We ran LDA on r2SCAN geometries on the coherent twin interface on the (111) plane in cadmium monosulfide (F-43m, no. 216) (rotation-type twin) (remark: not checked against measurements) and found that its planar fault energy is -2.3 mJ/m².
When gaseous SbH2⁺ (singlet, cation of: antimony dihydride) is calculated with ωB97X-D3(BJ), the distance between the central Sb atom and a coordinating H atom is 1.698 angstrom and the ∠H–Sb–H is 91 °.
When an O atom (neighbours Zn at 1.90 Å (which has 4 O), Zn at 2.00 Å (4 O), Zn at 2.00 Å (3 O), In at 2.37 Å (6 O); 3.14 Å from the defect) at interstitial H (charge -1; as H on metal; nearest metals Zn at 1.7 Å, Zn at 1.9 Å, Zn at 2.3 Å, Zn at 2.6 Å and Zn at 3.1 Å) in a-In-Zn-O (cation ratio In:Zn = 1:5) is calculated with r2SCAN ΔSCF (remark: not checked against measurements; a learned potential made the glass; usually not the lowest form at this charge; without the cell's charged background, about 0.2 eV higher per unit of positive charge), the oxygen 1s core-level binding energy minus its mean value in the film without defects is 0.11 eV.
We ran PBE0-D3(BJ)/SMD//B3LYP-D4 with no outer waters on the substitution of C2H3N3 for H2O in aqueous [Pb(H2O)6]²⁺ to form [Pb(C2H3N3)(H2O)5]²⁺ (ligand, in any protonation state: 1,2,4-triazole) (remark: the same calculation in ωB97M-V/SMD missed its lab check; the method's mean absolute error on like measurements is 8.8 log units) and found that its log10 of the complex formation constant at 25 °C is -0.9.
When the reaction CH3CH(CH3)OH* → CH3C(CH3)OH* + H* on Ru(0001) is calculated with RPBE//rev-vdW-DF2, the Ea from the adsorbed reactant is 1.16 eV and the transition-state energy relative to the gas-phase reactant is 1.14 eV.
When the reaction HCl* → Cl* + H* on Ru/Si-terminated CsCl-type RuSi(110) is calculated with RPBE//rev-vdW-DF2 (remark: not checked against measurements), the ΔrE for separately adsorbed species is -0.59 eV.
When Co(CO)3/CoSi2(111) (Si-terminated, Si precoverage 16.1 nm⁻²) (slab cell with a surface area of 1.12 nm²) is calculated with RPBE//rev-vdW-DF2 (remark: the same calculation in rev-vdW-DF2 missed its lab check on clean surfaces), the energy of formation from Co(s), CH4(g), H2O(g) and H2(g) is 6.01 eV.
When molybdenum (Im-3m, no. 229) (shear plane (123), shear direction [-1-11], remaining stresses zero) is calculated with GGA-PBEsol (remark: the same calculation in r2SCAN missed its lab check), the ideal shear strength (first maximum of the true stress) is 16.3 GPa.
When the gas-phase ion-pair formation e⁻ + Al(C5Me5)Me → Al(C5Me5)⁺ + CH3⁻ + e⁻ is calculated with B2GP-PLYP-D3(BJ)//ωB97X-D3(BJ) (remark: not checked against measurements), the thermodynamic threshold (T = 0 K) is 8.09 eV.
We ran PBEsol + Boltzmann transport with a constant relaxation time on NiCaH3 (Pm-3m, no. 221) (geometry optimized at the r²SCAN level) (remark: the same calculation in r2SCAN missed its lab check on Hall coefficients for a constant mean free path) and found that its ordinary Hall effect (OHE) coefficient at 295 K (weak field, negative for electrons) is 1.57 ×10⁻¹⁰ m³/C.
When the reaction PF* → F* + P* on Si-terminated MnP-type RhSi(011) (axes b < a < c) is calculated with harmonic transition-state theory on optB88-vdW//rev-vdW-DF2 (remark: the same calculation in rev-vdW-DF2 missed its lab check on barriers), the log10 of the forward rate coefficient in s⁻¹ at 200 °C is 8.8, the log10 of the forward rate coefficient in s⁻¹ at 300 °C is 9.4, the log10 of the forward rate coefficient in s⁻¹ at 400 °C is 9.9 and the log10 of the reverse rate coefficient in s⁻¹ per surface site at 300 °C, for unit coverages of the reacting species is -0.7.
We ran r2SCAN+rVV10 on initially bare TiN(111), ending in Ti, after replacing 6.5 N per nm² by 3 Cl each (0.93 nm² slab cell) (remark: a rebuilt layer, which a real surface needn't reach; r2SCAN+rVV10's magnetism here may be an artefact; the slab may be too thin) and found that its number of broken back bonds per cell is 14.
When interstitial Mo in rhombohedral Sb2Te3 (R-3m) (with the pure elements as reservoirs) is calculated with r2SCAN+rVV10 with HSE06 band edges (remark: an unsure finite-size correction; a lower state may be missing; not checked against measurements), the defect formation enthalpy with the Fermi energy at midgap is 1.98 eV and the defect charge state q (EF at midgap) is 2 e.
When 4H-SiC (P63mc) with a substitutional Bi concentration of 3.0×10²¹/cm³ (6.25% of C lattice sites) (periodic supercell, dopant charge state q = 0, h site next to 4 Si, undoped r2SCAN cell parameters, site point group 3m, SOC not included) is calculated with HSE06 on r2SCAN geometries (remark: not checked against measurements; another form is close in energy, and other methods may prefer it; the valence band edge is ill-defined), the theoretical mean energy of the second-lowest minority-spin impurity band in the gap (above the valence band edge) is 1.48 eV, the theoretical bottom of the second-lowest minority-spin impurity band in the gap (above the valence band edge) is 0.61 eV, the theoretical top of the second-lowest minority-spin impurity band in the gap (above the valence band edge) is 2.78 eV, the filling of the second-lowest minority-spin impurity band in the gap is 89 %, the share on Bi of the second-lowest minority-spin impurity band in the gap is 27 % and the site-projected weight on the neighbors of Bi (second in-gap impurity band from the bottom, minority spin) is 26 %.
When an In atom (neighbours O at 2.01, 2.04, 2.12 and 2.14 Å; nearest metal Zn at 2.90 Å; 4.53 Å from the defect) at an O vacancy (charge +1; the missing O was bonded to 1 In, 1 Ga and 2 Zn; nearest metals Ga at 1.8 Å, In at 2.3 Å, Zn at 2.3 Å, Zn at 2.5 Å and Zn at 3.4 Å) in a-InGaZnO (In:Ga:Zn = 4:1:1) is calculated with r²SCAN (remark: a learned potential made the glass; it may ionize in a larger cell; this form is never the stable one in HSE06), the s contribution to the local spin moment in the PAW sphere is 0.004 electrons, the p component of the local spin magnetization in the PAW sphere is 0.002 electrons and the net spin of d character in the atom's projector augmented-wave sphere is 0.001 electrons.
When a shorted SrRuO3(001)/PbTiO3(001)/SrRuO3(001) MFM stack (tetragonal P4mm ferroelectric, RuO2 electrode termination) (17 cation planes thick, ending in PbO, cubic perovskite SrRuO3 strained to fit the film, abrupt single-domain model, with Sr in place of all the outermost cations at its top interface) is calculated with spin-polarized r2SCAN+rVV10 on geometries relaxed without spin (remark: not checked against measurements), the energy of the up-polarized state relative to the down-polarized state is -0.03 J m-2.
When gaseous Al(MeCp) (name: (methylcyclopentadienyl)aluminium) is calculated with binary-encounter-Bethe (BEB) theory on Hartree-Fock orbitals with an ωB97M-V threshold (remark: not checked against measurements), the Maxwell-averaged electron ionisation rate coefficient ⟨σv⟩ at Te = 2 eV is 1.3e-15 m³/s, the Maxwell-averaged electron ionisation rate coefficient ⟨σv⟩ at Te = 3 eV is 7.1e-15 m³/s, the Maxwell-averaged electron ionisation rate coefficient ⟨σv⟩ at Te = 5 eV is 3.4e-14 m³/s and the Maxwell-averaged electron ionisation rate coefficient ⟨σv⟩ at Te = 10 eV is 1.4e-13 m³/s.
We ran r2SCAN+rVV10 on the reaction Si-H + H2 → Si-H + H2 of one molecule with one Si-H bond in Si36N22C28H54 model of a-SiCN:H at 39 at% H (at one 1.49 Å bond picked as typical, with the attacked Si bonded to 1 H, 1 N and 2 C, and the leaving H to 1 Si, in the product) (remark: the glass is a bond-switching model) and found that its attacked-Si Bader charge is 2.83 e and its Bader charge on the attacking H atom of the molecule is -0.67 e.
When the gas-phase reaction Mo(CO)5 + SiH3NHSiH3 → MoH(N(SiH3)2)(CO)5 (second reactant: a molecular model of an imide bridge; surface modeled: silicon nitride) is calculated with PW6B95-D3(BJ)//ωB97X-D3(BJ) (remark: not checked against measurements), the ΔH‡ (298 K, singlet path, vs. separated reactants) is 85.3 kJ mol⁻¹.
We ran scalar-relativistic Hartree-Fock on an isolated neutral H–Cu atom pair (lowest-energy state found, zero impact parameter, as a function of c.m. collision energy) (remark: not checked against measurements) and found that its minimum interatomic separation R_min in a collision at 1 eV is 1.088 angstrom, its minimum interatomic separation R_min in a collision at 3 eV is 0.979 angstrom, its minimum interatomic separation R_min in a collision at 10 eV is 0.797 angstrom, its minimum interatomic separation R_min in a collision at 30 eV is 0.605 angstrom, its minimum interatomic separation R_min in a collision at 100 eV is 0.4186 angstrom and its minimum interatomic separation R_min in a collision at 300 eV is 0.2813 angstrom.
When the reaction Ir(EtCp)(cod)(g) + 81/2 H2O2(g) → Ir(s) + 15 CO2(g) + 51 H2O(g) (cod: 1,5-cyclooctadiene) is calculated with rev-vdW-DF2 (remark: this method missed its lab check, putting depositions too far uphill), the reaction energy (electronic) is -124.98 eV, the Gibbs reaction energy at 200 °C, all gases at 1 bar each is -141.98 eV, the Gibbs reaction energy at 300 °C, all gases at 1 bar each is -145.33 eV and the Gibbs reaction energy at 400 °C, all gases at 1 bar each is -148.60 eV.
When the gas-phase reaction Si(OtBu)4 → Si(OtBu)3 + OtBu is calculated with ωB97M(2)//PBE0-D3(BJ) (remark: not checked against measurements), the DH_298 (bond dissociation enthalpy) is 535.1 kJ mol⁻¹.
We ran PBEsol + Landauer transport on C at the asymmetric 31° grain boundary (-5 -3 4)/(-3 2 1) in θ-CuAl2 (lowest arrangement found, 5.44 solute atoms per nm²) (remark: the same calculation in r2SCAN missed its lab check on pure metals' clean boundaries; the solute changed the boundary's structure; a lower structure may exist) and found that its excess specific resistance relative to the clean boundary is 0.345 fΩ m², its area-specific resistance is 1.28 fΩ m², its 1 − T̄ for electrons incident from the (-5 -3 4) grain (T̄ = mean transmission probability) is 56.3 %, its 1 − T̄ for electrons incident from the (-3 2 1) grain (T̄ = mean transmission probability) is 54.9 % and its area-normalised Landauer conductance, G/A is 0.4353 ×10¹⁵ S/m².
We ran r2SCAN+rVV10 on Re adatom on free-standing N-doped monovacancy graphene, with the 3 atoms around the C vacancy replaced by N (activated state for permeation through the membrane) and found that its E_def(sheet) is 4.17 eV.